First-principles data

DD-PBE0 on HSE06 geometries run on monoclinic HfO2 (P2_1/c), complex formed by a W-on-Hf substitution and an O-site vacancy, charge -1, spin 3/2, on the O site with 3 Hf at a mean 2.08 Å, about C1 symmetry, nucleus: W with 5 O at 2.02 to 2.68 Å, part of the defect and with the most spin (remark: transition-metal guests' couplings missed their lab check; much of the isotropic part may be the PAW potential's error; the PAW potential made test molecules' isotropic parts too large; the orbital term is left out, and may be large; the isotropic part lacks core polarization) finished: isotropic ¹⁸³W hyperfine coupling a = -109 MHz